Computed values

Formula & System & Functional & Remark & Formation energy of the Si vacancy [eV] \\
\hline
Si self-diffusion along the Σ5 (310)[001] symmetric tilt grain boundary in diamond-cubic Si & defect charge state 0 & DFT-PBEsol & not checked against measurements; not relaxed in its magnetic state & 2.11 \\